Computed values

ordered Sn2.5Ge0.5N4 in R-3m by GGA-PBEsol -> orientationally averaged effective hole mass (harmonic average) 0.790 m0, G_VRH 102.0 GPa, E_VRH 257.7 GPa, frequency of the highest optical mode at Γ in the computed cell 740.9 cm⁻¹, mixing energy relative to Ge3N4 and Sn3N4 in the Fd-3m structure 32.91 meV atom⁻¹, Poisson's ratio (Voigt–Reuss–Hill average) 0.264
La5GaSe4 (lanthanum gallium selenide) in I4/m, (100) face, thickness t = 9.6 Å by GGA-PBEsol -> density of states within about 0.2 eV of the Fermi energy 0.600 states/eV per atom
FePt2Ni intermetallic in P4/mmm, Ru dopant on a Pt site, substitution level 1/16 by r²SCAN (remark: doubtful) -> M_tot per cell 41.62 Bohr magnetons
Gd2SCl4 in C2/c, neutral vacant Cl site (next to 2 Gd), 28-atom supercell by HISS -> calculated max. energy gap near E_F 4.100 eV, calculated energy gap between occupied and unoccupied states 0.560 eV, M_tot per cell 57 Bohr magnetons, highest spin magnetic moment among all atomic sites 7.146 Bohr magnetons
Ba2Se3 (barium selenide) in Cmc2_1, neutral vacant Ba site, 30-atom simulation cell, Se-rich chemical potentials by HSE -> defect formation enthalpy ΔH_f 0.19 eV
Ca3Cd4 intermetallic in Immm by optB88-vdW -> volume per atom 27.2 Å³/atom
W2S3 (tungsten sulfide) in P2_1/m by r²SCAN -> volume per atom 16.7 Å³/atom
ZrIr2Si (zirconium iridium silicide) in Cmcm, (001) face, thickness t = 13.8 Å by HSE -> WF 4.36 eV